Computed values

Calculations on CoNiPdPt (I-4m2) with DFT-r2SCAN yield an atomic volume of 13 A^3/atom. With r2SCAN+rVV10 shifted to the HSE06 gap, we obtain for Cs2TiBr4F2 (C2/m) an E_onset (direct absorption, α = 1/μm) of 3.04 eV, a calculated absorption threshold measured from the band-gap energy of 0.21 eV, an E_onset (direct absorption, α = 10/μm) of 3.13 eV, a coefficient of direct absorption for 589 nm light of 0.00 per μm and an ideal PCE at 0.5 μm absorber thickness (direct transitions only) of 4.7 %. With DFT-HSE06, we obtain for UCs6O6 (No. 148) a calculated minimum vertical gap between the valence and conduction bands of 3.93 eV, a bandgap calculated with spin–orbit coupling (SOC) of 3.44 eV and a calculated minimum direct band gap with spin-orbit coupling of 3.62 eV. Calculations on WZr10Sb5 (No. 97) with DFT-r2SCAN yield a ΔH_f of -0.7 eV per atom. Calculations on InAg9Ca2 (No. 166) with DFT-r2SCAN yield a L* (CIELAB colour) of 90, an a* coordinate in CIELAB color space of 0.00, a b* value of 7 and a chroma (C*_ab) of 7. With r2SCAN+rVV10, we obtain for C14H18Br2N2S2 (P-1) an average atomic basin volume of carbon from Bader analysis of 8.8 Å^3, an average atomic basin volume of hydrogen from Bader analysis of 7.1 Å^3, an average atomic basin volume of nitrogen from Bader analysis of 15.6 Å^3, an average atomic basin volume of sulfur from Bader analysis of 23.2 Å^3 and an average atomic basin volume of bromine from Bader analysis of 33.0 Å^3. With DFT-r2SCAN, we obtain for Ba5Au (P4/mmm) a ΔH_f of -0.3 eV per atom. Calculations on Pd6SnBi (P4/mmm) with DFT-r2SCAN yield a ρλ along the worst axis of 22.1 ×10⁻¹⁶ Ω m².